Relaxed structures from a DFT study of the etch step (*N)Si(OH)3 + H2O(g) → *NH + Si(OH)4(g) (H2O breaking the last Si-N back bond, with a neighbouring group of the surface as the proton's relay; once the site has reacted with 2 H2O; the site also has a dative bond to *NH2) on β-Si3N4(10-10) with 4.5 NH2 and 4.5 NH per nm²

They can include metastable forms, forms that only their symmetry keeps from distorting, and reference structures, such as a clean host or a free molecule. Many lattices were held, and may come from another functional. Learned potentials proposed many of the starting structures, and made any amorphous part.

A slab (35 H, 53 N, 4 O and 36 Si atoms), relaxed in r2SCAN+rVV10 with the first 48 atoms held:
128
Lattice="11.5584 0 0 -1.5723 11.451 0 0 0 25" pbc="T T F"
H 10.957 0.417 6
H 8.768 2.325 6
H 6.58 4.234 6
H 4.391 6.142 6
H 2.203 8.051 6
H 0.014 9.96 6
H 4.838 0.961 7.159
H 2.649 2.869 7.159
H 0.461 4.778 7.159
H 9.831 6.686 7.159
H 7.642 8.595 7.159
H 5.454 10.504 7.159
Si 10.872 0.317 7.477
Si 8.683 2.225 7.477
Si 6.495 4.134 7.477
Si 4.306 6.042 7.477
Si 2.118 7.951 7.477
Si -0.071 9.859 7.477
N 5.232 0.477 7.955
N 9.247 0.663 7.975
N 3.044 2.386 7.955
N 7.058 2.571 7.975
N 0.855 4.294 7.955
N 4.87 4.48 7.975
N 10.225 6.203 7.955
N 2.681 6.388 7.975
N 8.037 8.111 7.955
N 0.493 8.297 7.975
N 5.848 10.02 7.955
N 9.863 10.205 7.975
N 0.355 1.511 8.179
N 9.725 3.42 8.179
N 7.536 5.328 8.179
N 5.348 7.237 8.179
N 3.159 9.145 8.179
N 0.971 11.054 8.179
Si 1.998 1.187 8.629
Si -0.191 3.095 8.629
Si 9.18 5.003 8.629
Si 6.991 6.912 8.629
Si 4.803 8.82 8.629
Si 2.614 10.729 8.629
Si 6.138 1.516 8.997
Si 3.95 3.425 8.997
Si 1.761 5.333 8.997
Si -0.427 7.242 8.997
Si 8.943 9.15 8.997
Si 6.754 11.059 8.997
N 7.255 0.604 9.934
N 5.066 2.509 9.932
N 2.871 4.412 9.943
N 7.863 10.139 9.947
N 0.694 6.325 9.951
N 10.051 8.236 9.951
N 2.134 1.296 10.349
N -0.076 3.177 10.357
N 9.289 5.077 10.364
N 7.101 6.98 10.364
N 4.915 8.882 10.363
N 2.763 10.819 10.362
Si 3.257 0.385 11.286
Si 1.043 2.254 11.313
Si 10.417 4.161 11.317
Si 8.22 6.063 11.322
Si 6.034 7.963 11.33
Si 3.899 9.914 11.316
Si 7.403 0.762 11.648
Si 5.197 2.64 11.65
Si 2.999 4.538 11.665
Si 0.815 6.437 11.684
Si 10.149 8.356 11.686
Si 7.98 10.277 11.675
H 0.855 8.74 11.993
N 9.012 0.413 12.127
N 6.834 2.328 12.11
N 4.635 4.197 12.112
N 2.47 6.125 12.153
N 0.205 7.976 12.185
N 9.603 9.936 12.174
N 4.227 1.384 12.336
N 1.985 3.308 12.285
N -0.229 5.232 12.301
N 9.106 7.149 12.309
N 6.918 9.075 12.304
N 0.733 10.873 12.321
N 4.78 11.021 12.306
N 0.134 1.222 12.353
N 9.531 3.141 12.409
N 7.339 5.041 12.422
N 5.168 6.916 12.417
N 3.155 8.903 12.498
H 4.897 0.741 12.782
Si 10.088 1.554 12.868
Si 7.898 3.459 12.861
Si 5.689 5.34 12.852
Si 3.529 7.286 12.889
Si -0.872 11.107 12.857
H 1.263 10.39 13.042
H 5.202 10.536 13.091
H -0.027 4.895 13.233
H 9.367 6.783 13.216
H 7.238 8.676 13.179
H 2.082 3.041 13.259
H 2.884 9.412 13.341
H 3.371 1.434 13.949
H 0.298 7.976 14.245
N 5.385 5.081 14.533
N -0.699 10.935 14.55
N 10.076 1.22 14.551
N 7.82 3.119 14.55
N 3.273 7.218 14.608
O 2.911 1.421 14.825
H 4.966 4.204 14.809
H 9.21 1.456 15.021
H 6.904 3.047 14.966
H 3.664 6.367 15.005
H 1.528 7.461 15.009
H 10.871 1.535 15.092
H 3.686 8 15.111
O 1.877 10.299 15.137
H 10.015 10.854 15.1
H 8.426 3.657 15.158
H 6.017 5.422 15.243
O 0.657 7.912 15.15
H 1.443 9.403 15.241
Si 2.294 0.003 15.353
O 1.838 0.201 16.911
H 2.518 0.466 17.532

A slab (35 H, 53 N, 4 O and 36 Si atoms), relaxed in r2SCAN+rVV10 with the first 48 atoms held:
128
Lattice="11.5584 0 0 -1.5723 11.451 0 0 0 25" pbc="T T F"
H 10.957 0.417 6
H 8.768 2.325 6
H 6.58 4.234 6
H 4.391 6.142 6
H 2.203 8.051 6
H 0.014 9.96 6
H 4.838 0.961 7.159
H 2.649 2.869 7.159
H 0.461 4.778 7.159
H 9.831 6.686 7.159
H 7.642 8.595 7.159
H 5.454 10.504 7.159
Si 10.872 0.317 7.477
Si 8.683 2.225 7.477
Si 6.495 4.134 7.477
Si 4.306 6.042 7.477
Si 2.118 7.951 7.477
Si -0.071 9.859 7.477
N 5.232 0.477 7.955
N 9.247 0.663 7.975
N 3.044 2.386 7.955
N 7.058 2.571 7.975
N 0.855 4.294 7.955
N 4.87 4.48 7.975
N 10.225 6.203 7.955
N 2.681 6.388 7.975
N 8.037 8.111 7.955
N 0.493 8.297 7.975
N 5.848 10.02 7.955
N 9.863 10.205 7.975
N 0.355 1.511 8.179
N 9.725 3.42 8.179
N 7.536 5.328 8.179
N 5.348 7.237 8.179
N 3.159 9.145 8.179
N 0.971 11.054 8.179
Si 1.998 1.187 8.629
Si -0.191 3.095 8.629
Si 9.18 5.003 8.629
Si 6.991 6.912 8.629
Si 4.803 8.82 8.629
Si 2.614 10.729 8.629
Si 6.138 1.516 8.997
Si 3.95 3.425 8.997
Si 1.761 5.333 8.997
Si -0.427 7.242 8.997
Si 8.943 9.15 8.997
Si 6.754 11.059 8.997
N 7.257 0.604 9.936
N 5.066 2.513 9.94
N 2.872 4.412 9.945
N 0.688 6.322 9.943
N 10.053 8.237 9.949
N 7.865 10.139 9.948
N 2.134 1.294 10.35
N -0.075 3.171 10.358
N 9.292 5.075 10.363
N 7.098 6.979 10.366
N 4.917 8.883 10.36
N 2.765 10.821 10.361
Si 3.262 0.387 11.285
Si 1.047 2.254 11.315
Si 10.413 4.153 11.314
Si 8.216 6.057 11.32
Si 6.024 7.957 11.331
Si 3.898 9.91 11.314
Si 7.397 0.761 11.652
Si 5.198 2.652 11.665
Si 3.002 4.541 11.669
Si 0.807 6.424 11.668
Si 10.142 8.349 11.68
Si 7.974 10.267 11.677
H 0.859 8.725 11.955
N 9.008 0.399 12.14
N 6.836 2.328 12.115
N 4.634 4.211 12.138
N 2.451 6.127 12.134
N 0.206 7.969 12.172
N 9.602 9.928 12.177
N 4.22 1.389 12.34
N 1.98 3.313 12.288
N -0.239 5.229 12.303
N 9.108 7.142 12.31
N 6.916 9.064 12.304
N 0.734 10.859 12.312
N 4.776 11.017 12.306
N 0.139 1.215 12.361
N 9.534 3.126 12.4
N 7.343 5.031 12.411
N 5.152 6.917 12.418
N 3.152 8.894 12.489
H 4.885 0.752 12.801
Si -0.867 11.098 12.847
Si 10.086 1.545 12.859
Si 7.904 3.455 12.874
Si 5.709 5.348 12.88
Si 3.516 7.267 12.887
H 1.277 10.372 13.019
H 5.193 10.537 13.097
H 0.032 4.839 13.197
H 9.408 6.741 13.19
H 7.232 8.659 13.177
H 2.1 3.036 13.258
H 2.928 9.4 13.346
H 3.367 1.49 13.936
H 0.273 7.965 14.04
N 10.073 1.224 14.554
N 7.833 3.142 14.567
N 5.617 5.069 14.579
N 3.315 7.041 14.583
N -0.707 10.903 14.561
O 2.864 1.469 14.791
H 2.364 6.988 14.93
H 9.164 1.383 14.98
H 6.918 3.344 14.963
H 4.696 5.274 14.957
O 0.277 8.094 15.018
H 10.773 1.722 15.094
H 8.537 3.613 15.123
H 6.301 5.575 15.132
H -0.354 8.83 15.112
O 1.907 10.367 15.083
H 9.982 11.102 15.051
H 3.857 7.628 15.205
H 1.548 9.459 15.191
Si 2.294 0.044 15.324
O 1.863 0.213 16.891
H 2.49 0.663 17.461

A slab (35 H, 53 N, 4 O and 36 Si atoms), relaxed in r2SCAN+rVV10 with the first 48 atoms held:
128
Lattice="11.5584 0 0 -1.5723 11.451 0 0 0 25" pbc="T T F"
H 10.957 0.417 6
H 8.768 2.325 6
H 6.58 4.234 6
H 4.391 6.142 6
H 2.203 8.051 6
H 0.014 9.96 6
H 4.838 0.961 7.159
H 2.649 2.869 7.159
H 0.461 4.778 7.159
H 9.831 6.686 7.159
H 7.642 8.595 7.159
H 5.454 10.504 7.159
Si 10.872 0.317 7.477
Si 8.683 2.225 7.477
Si 6.495 4.134 7.477
Si 4.306 6.042 7.477
Si 2.118 7.951 7.477
Si -0.071 9.859 7.477
N 5.232 0.477 7.955
N 9.247 0.663 7.975
N 3.044 2.386 7.955
N 7.058 2.571 7.975
N 0.855 4.294 7.955
N 4.87 4.48 7.975
N 10.225 6.203 7.955
N 2.681 6.388 7.975
N 8.037 8.111 7.955
N 0.493 8.297 7.975
N 5.848 10.02 7.955
N 9.863 10.205 7.975
N 0.355 1.511 8.179
N 9.725 3.42 8.179
N 7.536 5.328 8.179
N 5.348 7.237 8.179
N 3.159 9.145 8.179
N 0.971 11.054 8.179
Si 1.998 1.187 8.629
Si -0.191 3.095 8.629
Si 9.18 5.003 8.629
Si 6.991 6.912 8.629
Si 4.803 8.82 8.629
Si 2.614 10.729 8.629
Si 6.138 1.516 8.997
Si 3.95 3.425 8.997
Si 1.761 5.333 8.997
Si -0.427 7.242 8.997
Si 8.943 9.15 8.997
Si 6.754 11.059 8.997
N 7.262 0.61 9.942
N 5.064 2.509 9.941
N 2.869 4.41 9.946
N 0.691 6.324 9.949
N 10.049 8.231 9.943
N 7.864 10.144 9.946
N 2.13 1.283 10.351
N -0.074 3.171 10.357
N 9.289 5.078 10.364
N 7.095 6.979 10.367
N 4.927 8.889 10.356
N 2.764 10.824 10.354
Si 3.269 0.384 11.289
Si 1.05 2.256 11.309
Si 10.415 4.16 11.31
Si 8.212 6.06 11.321
Si 6.023 7.96 11.331
Si 3.902 9.918 11.304
Si 7.392 0.758 11.665
Si 5.196 2.637 11.668
Si 2.993 4.534 11.67
Si 0.804 6.441 11.685
Si 10.153 8.335 11.673
Si 7.972 10.265 11.671
H 0.845 8.746 12.035
N 6.834 2.328 12.13
N 4.625 4.201 12.132
N 9.611 9.925 12.137
N 9.01 0.394 12.169
N 2.446 6.111 12.16
N 0.196 7.971 12.187
N 4.192 1.408 12.328
N 1.956 3.32 12.298
N -0.246 5.233 12.309
N 9.107 7.139 12.317
N 6.931 9.054 12.306
N 0.754 10.855 12.339
N 4.781 11.01 12.296
N 0.136 1.212 12.353
N 9.53 3.13 12.389
N 7.332 5.038 12.414
N 5.147 6.92 12.421
N 3.148 8.883 12.443
Si -0.861 11.099 12.77
Si 10.085 1.558 12.853
Si 7.901 3.463 12.875
Si 5.689 5.344 12.861
Si 3.501 7.279 12.881
H 4.71 0.847 13.004
H 9.498 6.678 13.131
H 5.136 10.56 13.131
H 2.132 2.968 13.235
H 0.084 4.795 13.16
H 7.278 8.623 13.154
H 2.76 9.377 13.241
H 1.298 10.597 13.166
H 3.018 1.338 14.207
N 10.154 1.307 14.571
N 7.867 3.155 14.57
N 5.555 5.023 14.552
N 3.185 7.234 14.58
N -0.891 10.808 14.555
H -1.204 9.86 14.76
O 2.305 1.264 14.856
H 4.633 4.816 14.907
O 2.158 10.742 14.882
H 9.892 11.424 14.882
H 9.253 1.408 15.028
H 10.81 1.934 15.033
H 6.962 3.363 14.98
H 2.69 6.439 14.958
H 8.577 3.642 15.106
H 6.043 5.626 15.202
H 3.902 7.528 15.228
H 2.499 9.938 15.293
Si 0.659 11.149 15.625
H 0.758 8.852 15.709
O 0.494 9.566 16.297
H 1.983 1.316 17.048
O 1.898 0.36 17.103

A slab (35 H, 53 N, 4 O and 36 Si atoms), relaxed in r2SCAN+rVV10 with the first 48 atoms held:
128
Lattice="11.5584 0 0 -1.5723 11.451 0 0 0 25" pbc="T T F"
H 10.957 0.417 6
H 8.768 2.325 6
H 6.58 4.234 6
H 4.391 6.142 6
H 2.203 8.051 6
H 0.014 9.96 6
H 4.838 0.961 7.159
H 2.649 2.869 7.159
H 0.461 4.778 7.159
H 9.831 6.686 7.159
H 7.642 8.595 7.159
H 5.454 10.504 7.159
Si 10.872 0.317 7.477
Si 8.683 2.225 7.477
Si 6.495 4.134 7.477
Si 4.306 6.042 7.477
Si 2.118 7.951 7.477
Si -0.071 9.859 7.477
N 5.232 0.477 7.955
N 9.247 0.663 7.975
N 3.044 2.386 7.955
N 7.058 2.571 7.975
N 0.855 4.294 7.955
N 4.87 4.48 7.975
N 10.225 6.203 7.955
N 2.681 6.388 7.975
N 8.037 8.111 7.955
N 0.493 8.297 7.975
N 5.848 10.02 7.955
N 9.863 10.205 7.975
N 0.355 1.511 8.179
N 9.725 3.42 8.179
N 7.536 5.328 8.179
N 5.348 7.237 8.179
N 3.159 9.145 8.179
N 0.971 11.054 8.179
Si 1.998 1.187 8.629
Si -0.191 3.095 8.629
Si 9.18 5.003 8.629
Si 6.991 6.912 8.629
Si 4.803 8.82 8.629
Si 2.614 10.729 8.629
Si 6.138 1.516 8.997
Si 3.95 3.425 8.997
Si 1.761 5.333 8.997
Si -0.427 7.242 8.997
Si 8.943 9.15 8.997
Si 6.754 11.059 8.997
N 7.263 0.61 9.943
N 5.065 2.51 9.94
N 2.868 4.41 9.946
N 0.691 6.324 9.949
N 10.048 8.23 9.943
N 7.864 10.144 9.946
N 2.13 1.281 10.351
N -0.074 3.171 10.357
N 9.289 5.078 10.364
N 7.096 6.979 10.366
N 4.927 8.888 10.356
N 2.763 10.823 10.354
Si 3.267 0.382 11.291
Si 1.048 2.253 11.309
Si 10.414 4.159 11.309
Si 8.21 6.059 11.321
Si 6.022 7.959 11.33
Si 3.9 9.916 11.304
Si 7.39 0.755 11.666
Si 5.194 2.635 11.667
Si 2.99 4.53 11.67
Si 0.803 6.439 11.686
Si 10.152 8.332 11.674
Si 7.97 10.262 11.672
H 0.843 8.743 12.039
N 6.833 2.325 12.13
N 4.623 4.197 12.131
N 9.609 9.922 12.135
N 9.007 0.391 12.171
N 2.445 6.107 12.161
N 0.195 7.968 12.189
N 4.193 1.405 12.329
N 1.955 3.316 12.3
N -0.246 5.23 12.309
N 9.105 7.137 12.319
N 6.929 9.052 12.306
N 0.753 10.854 12.341
N 4.778 11.008 12.298
N 0.133 1.209 12.35
N 9.528 3.127 12.386
N 7.329 5.035 12.412
N 5.146 6.918 12.419
N 3.146 8.88 12.441
Si -0.863 11.096 12.769
Si 10.083 1.557 12.851
Si 7.899 3.461 12.874
Si 5.686 5.341 12.859
Si 3.5 7.276 12.881
H 4.73 0.834 12.982
H 9.497 6.675 13.131
H 5.138 10.554 13.129
H 2.149 2.951 13.228
H 0.089 4.789 13.157
H 7.28 8.616 13.151
H 2.757 9.374 13.239
H 1.294 10.597 13.172
H 3.037 1.303 14.242
N 5.546 5.018 14.548
N 10.156 1.308 14.57
N 7.87 3.159 14.57
N 3.186 7.236 14.581
N -0.906 10.802 14.553
H -1.24 9.86 14.752
O 2.311 1.229 14.875
H 4.632 4.763 14.894
O 2.131 10.682 14.893
H 9.883 11.431 14.874
H 9.256 1.403 15.032
H 10.811 1.935 15.031
H 6.969 3.377 14.984
H 2.709 6.431 14.96
H 8.588 3.639 15.101
H 6.009 5.628 15.21
H 3.912 7.529 15.221
H 2.451 9.861 15.286
Si 0.639 11.108 15.634
H 0.687 8.81 15.701
O 0.441 9.525 16.294
O 1.889 0.315 17.115
H 1.987 1.27 17.065

A slab (35 H, 53 N, 4 O and 36 Si atoms), relaxed in r2SCAN+rVV10 with the first 48 atoms held:
128
Lattice="11.5584 0 0 -1.5723 11.451 0 0 0 25" pbc="T T F"
H 10.957 0.417 6
H 8.768 2.325 6
H 6.58 4.234 6
H 4.391 6.142 6
H 2.203 8.051 6
H 0.014 9.96 6
H 4.838 0.961 7.159
H 2.649 2.869 7.159
H 0.461 4.778 7.159
H 9.831 6.686 7.159
H 7.642 8.595 7.159
H 5.454 10.504 7.159
Si 10.872 0.317 7.477
Si 8.683 2.225 7.477
Si 6.495 4.134 7.477
Si 4.306 6.042 7.477
Si 2.118 7.951 7.477
Si -0.071 9.859 7.477
N 5.232 0.477 7.955
N 9.247 0.663 7.975
N 3.044 2.386 7.955
N 7.058 2.571 7.975
N 0.855 4.294 7.955
N 4.87 4.48 7.975
N 10.225 6.203 7.955
N 2.681 6.388 7.975
N 8.037 8.111 7.955
N 0.493 8.297 7.975
N 5.848 10.02 7.955
N 9.863 10.205 7.975
N 0.355 1.511 8.179
N 9.725 3.42 8.179
N 7.536 5.328 8.179
N 5.348 7.237 8.179
N 3.159 9.145 8.179
N 0.971 11.054 8.179
Si 1.998 1.187 8.629
Si -0.191 3.095 8.629
Si 9.18 5.003 8.629
Si 6.991 6.912 8.629
Si 4.803 8.82 8.629
Si 2.614 10.729 8.629
Si 6.138 1.516 8.997
Si 3.95 3.425 8.997
Si 1.761 5.333 8.997
Si -0.427 7.242 8.997
Si 8.943 9.15 8.997
Si 6.754 11.059 8.997
N 7.259 0.602 9.927
N 5.064 2.506 9.936
N 0.689 6.322 9.945
N 10.052 8.236 9.947
N 7.869 10.144 9.943
N 2.876 4.41 9.951
N 2.086 1.258 10.353
N -0.091 3.164 10.367
N 9.286 5.077 10.368
N 7.097 6.984 10.37
N 4.933 8.911 10.359
N 2.765 10.858 10.355
Si 3.254 0.394 11.297
Si 1.037 2.252 11.324
Si 10.408 4.161 11.325
Si 8.219 6.068 11.326
Si 6.032 7.978 11.327
Si 3.888 9.939 11.299
Si 7.398 0.755 11.638
Si 5.205 2.65 11.654
Si 3.012 4.541 11.679
Si 0.814 6.444 11.677
Si 10.168 8.359 11.68
Si 8.004 10.282 11.663
H 0.871 8.743 12.038
N 9.019 0.41 12.124
N 6.849 2.324 12.069
N 2.463 6.124 12.14
N 9.634 9.953 12.149
N 4.652 4.208 12.169
N 0.211 7.976 12.185
N 4.196 1.431 12.271
N 1.964 3.327 12.295
N -0.239 5.24 12.305
N 9.111 7.16 12.313
N 6.944 9.077 12.307
N 4.824 10.981 12.334
N 0.136 1.249 12.427
N 9.523 3.153 12.439
N 7.342 5.048 12.43
N 5.154 6.953 12.428
N 3.094 8.89 12.389
N 0.761 10.905 12.395
H 5.443 10.344 12.847
Si 10.064 1.562 12.875
Si 7.867 3.457 12.866
Si 5.696 5.385 12.891
Si 3.506 7.311 12.864
Si -0.861 11.125 12.867
H 9.472 6.719 13.15
H 7.317 8.626 13.135
H 3.924 1.485 13.248
H 2.125 3.023 13.248
H 0.062 4.828 13.179
H 2.779 9.391 13.218
H 1.297 10.583 13.198
H 5.87 0.232 13.917
N 7.566 3.137 14.518
N 10.009 1.206 14.567
N 5.44 5.325 14.603
N 3.266 7.346 14.6
N -0.734 10.962 14.602
H 7.015 2.33 14.794
H 2.306 7.101 14.834
O 5.765 0.518 14.863
H -0.35 10.066 14.892
H 9.08 1.154 14.963
H 5.606 4.404 14.994
H 3.858 6.643 15.044
H 2.265 0.527 15.063
H 6.034 5.971 15.116
O 2.36 9.976 15.066
H 9.939 11.124 15.073
O 3.141 0.979 15.218
H 10.579 1.802 15.157
H 2.902 9.156 15.166
H 8.094 3.538 15.277
Si 4.402 0.012 15.586
O 4.76 0.046 17.178
H 4.015 0.143 17.774

A slab (35 H, 53 N, 4 O and 36 Si atoms), relaxed in r2SCAN+rVV10 with the first 48 atoms held:
128
Lattice="11.5584 0 0 -1.5723 11.451 0 0 0 25" pbc="T T F"
H 10.957 0.417 6
H 8.768 2.325 6
H 6.58 4.234 6
H 4.391 6.142 6
H 2.203 8.051 6
H 0.014 9.96 6
H 4.838 0.961 7.159
H 2.649 2.869 7.159
H 0.461 4.778 7.159
H 9.831 6.686 7.159
H 7.642 8.595 7.159
H 5.454 10.504 7.159
Si 10.872 0.317 7.477
Si 8.683 2.225 7.477
Si 6.495 4.134 7.477
Si 4.306 6.042 7.477
Si 2.118 7.951 7.477
Si -0.071 9.859 7.477
N 5.232 0.477 7.955
N 9.247 0.663 7.975
N 3.044 2.386 7.955
N 7.058 2.571 7.975
N 0.855 4.294 7.955
N 4.87 4.48 7.975
N 10.225 6.203 7.955
N 2.681 6.388 7.975
N 8.037 8.111 7.955
N 0.493 8.297 7.975
N 5.848 10.02 7.955
N 9.863 10.205 7.975
N 0.355 1.511 8.179
N 9.725 3.42 8.179
N 7.536 5.328 8.179
N 5.348 7.237 8.179
N 3.159 9.145 8.179
N 0.971 11.054 8.179
Si 1.998 1.187 8.629
Si -0.191 3.095 8.629
Si 9.18 5.003 8.629
Si 6.991 6.912 8.629
Si 4.803 8.82 8.629
Si 2.614 10.729 8.629
Si 6.138 1.516 8.997
Si 3.95 3.425 8.997
Si 1.761 5.333 8.997
Si -0.427 7.242 8.997
Si 8.943 9.15 8.997
Si 6.754 11.059 8.997
N 7.261 0.606 9.933
N 5.082 2.52 9.926
N 2.875 4.406 9.943
N 0.693 6.322 9.943
N 10.054 8.227 9.938
N 7.864 10.142 9.942
N 2.099 1.252 10.375
N -0.081 3.194 10.358
N 9.281 5.09 10.361
N 7.091 6.994 10.364
N 4.914 8.898 10.354
N 2.723 10.835 10.384
Si 1.051 2.284 11.312
Si 10.423 4.191 11.317
Si 8.228 6.093 11.32
Si 6.037 7.994 11.33
Si 3.9 9.935 11.312
Si 3.269 0.4 11.373
Si 7.413 0.785 11.646
Si 5.241 2.696 11.637
Si 3.025 4.573 11.66
Si 0.833 6.462 11.664
Si 10.178 8.37 11.654
Si 7.993 10.301 11.657
N 9.037 0.437 12.143
N 6.879 2.374 12.075
N 4.669 4.258 12.116
N 2.482 6.158 12.115
H 0.916 8.768 12.136
N 9.656 9.974 12.076
N 0.233 8.007 12.171
N 4.2 1.517 12.308
N 1.997 3.344 12.285
N -0.203 5.256 12.284
N 9.145 7.174 12.284
N 6.959 9.092 12.281
N 4.8 11.045 12.255
N 0.133 1.286 12.398
N 9.548 3.186 12.429
N 7.363 5.086 12.439
N 5.176 6.97 12.446
N 3.157 8.913 12.473
N 0.817 11.043 12.645
Si -0.878 11.158 12.763
Si 10.078 1.601 12.882
Si 7.912 3.5 12.872
Si 5.725 5.394 12.886
Si 3.529 7.307 12.879
H 3.566 1.96 12.969
H 4.948 10.753 13.211
H 1.718 3.402 13.256
H -0.402 5.266 13.276
H 9.142 7.027 13.285
H 7.023 8.881 13.267
H 2.893 9.467 13.289
H 4.756 0.31 13.715
H -0.22 7.663 13.995
Si 1.175 11.074 14.439
O 2.872 11.134 14.398
N -0.79 10.837 14.51
N 10.087 1.307 14.587
N 7.809 3.162 14.562
N 5.606 5.099 14.587
N 3.291 7.043 14.572
H -1.062 9.884 14.754
H 6.881 3.341 14.935
H 2.334 6.921 14.883
O -0.53 7.539 14.917
H 9.167 1.41 15.005
H 4.694 5.365 14.951
H 0.24 0.024 15.086
O 2.469 1.118 15.148
H 10.719 1.925 15.091
H 8.481 3.662 15.135
H 6.313 5.571 15.141
H 3.808 7.604 15.237
H 3.301 1.525 15.41
H 0.049 8.163 15.388
O 1.225 9.658 15.358
H 2.145 9.437 15.537

A slab (35 H, 53 N, 4 O and 36 Si atoms), relaxed in r2SCAN+rVV10 with the first 48 atoms held:
128
Lattice="11.5584 0 0 -1.5723 11.451 0 0 0 25" pbc="T T F"
H 10.957 0.417 6
H 8.768 2.325 6
H 6.58 4.234 6
H 4.391 6.142 6
H 2.203 8.051 6
H 0.014 9.96 6
H 4.838 0.961 7.159
H 2.649 2.869 7.159
H 0.461 4.778 7.159
H 9.831 6.686 7.159
H 7.642 8.595 7.159
H 5.454 10.504 7.159
Si 10.872 0.317 7.477
Si 8.683 2.225 7.477
Si 6.495 4.134 7.477
Si 4.306 6.042 7.477
Si 2.118 7.951 7.477
Si -0.071 9.859 7.477
N 5.232 0.477 7.955
N 9.247 0.663 7.975
N 3.044 2.386 7.955
N 7.058 2.571 7.975
N 0.855 4.294 7.955
N 4.87 4.48 7.975
N 10.225 6.203 7.955
N 2.681 6.388 7.975
N 8.037 8.111 7.955
N 0.493 8.297 7.975
N 5.848 10.02 7.955
N 9.863 10.205 7.975
N 0.355 1.511 8.179
N 9.725 3.42 8.179
N 7.536 5.328 8.179
N 5.348 7.237 8.179
N 3.159 9.145 8.179
N 0.971 11.054 8.179
Si 1.998 1.187 8.629
Si -0.191 3.095 8.629
Si 9.18 5.003 8.629
Si 6.991 6.912 8.629
Si 4.803 8.82 8.629
Si 2.614 10.729 8.629
Si 6.138 1.516 8.997
Si 3.95 3.425 8.997
Si 1.761 5.333 8.997
Si -0.427 7.242 8.997
Si 8.943 9.15 8.997
Si 6.754 11.059 8.997
N 7.26 0.606 9.932
N 5.079 2.517 9.926
N 2.875 4.406 9.943
N 0.689 6.32 9.948
N 10.052 8.232 9.939
N 7.864 10.145 9.941
N 2.096 1.245 10.374
N -0.089 3.175 10.353
N 9.289 5.086 10.362
N 7.1 6.991 10.365
N 4.923 8.898 10.354
N 2.728 10.836 10.385
Si 1.045 2.273 11.308
Si 10.417 4.173 11.312
Si 8.225 6.081 11.318
Si 6.034 7.983 11.328
Si 3.896 9.925 11.31
Si 3.264 0.392 11.37
Si 7.404 0.772 11.648
Si 5.232 2.683 11.638
Si 3.01 4.555 11.664
Si 0.818 6.456 11.679
Si 10.179 8.354 11.664
Si 7.984 10.287 11.658
N 9.024 0.417 12.149
N 6.868 2.358 12.076
N 4.655 4.239 12.122
N 2.464 6.134 12.14
N 9.642 9.956 12.09
N 0.218 7.991 12.18
H 0.897 8.752 12.157
N 4.196 1.501 12.306
N 1.978 3.333 12.286
N -0.227 5.244 12.295
N 9.125 7.166 12.307
N 6.954 9.073 12.297
N 4.801 11.023 12.267
N 0.12 1.271 12.385
N 9.538 3.165 12.415
N 7.353 5.064 12.422
N 5.166 6.947 12.425
N 3.147 8.893 12.454
N 0.806 11.036 12.638
Si -0.891 11.148 12.754
Si 10.067 1.586 12.88
Si 7.906 3.483 12.866
Si 5.717 5.377 12.873
Si 3.524 7.293 12.868
H 3.574 1.939 12.981
H 9.476 6.729 13.15
H 5.096 10.622 13.148
H -0.074 4.928 13.245
H 7.274 8.656 13.163
H 1.67 3.422 13.252
H 2.895 9.445 13.277
H 4.814 0.178 13.709
Si 1.172 11.028 14.418
O 2.87 11.04 14.394
N -0.801 10.908 14.515
N 10.082 1.324 14.589
N 7.801 3.162 14.557
N 5.601 5.102 14.581
N 3.309 7.063 14.577
H -1.053 9.976 14.829
H 6.888 3.394 14.942
H 4.688 5.385 14.935
H 2.342 7.03 14.879
H 0.194 0.127 15.026
H 9.153 1.34 14.996
H 10.642 2.035 15.06
O 0.895 3.22 15.144
H 8.516 3.601 15.126
H 6.304 5.597 15.121
O 2.587 1.094 15.175
H 1.484 2.427 15.188
H 3.836 7.67 15.195
O 1.13 9.602 15.293
H 3.473 1.414 15.382
H 2.03 9.302 15.455
H 1.182 3.778 15.873
